{"formula": "hexagonal SnAu2Ca", "sg": "P6_3/mmc", "case": "197Au Mössbauer spectroscopy", "xc": "r²SCAN", "quadrupole splitting (Au) [mm/s]": -0.26, "field gradient Vzz (Au) [×10²¹ V/m²]": -2.45, "field gradient's asymmetry (Au)": 0.00}
{"formula": "orthorhombic ZrGeSeS3", "sg": "Cmc2_1", "xc": "r2SCAN+rVV10", "rms displacement at 298 K (Se, a) [Å]": 0.088, "rms displacement at 298 K (Se, b) [Å]": 0.098, "rms displacement at 298 K (Se, c) [Å]": 0.094, "rms displacement at 298 K (S, a) [Å]": 0.093, "rms displacement at 298 K (S, b) [Å]": 0.111, "rms displacement at 298 K (S, c) [Å]": 0.109}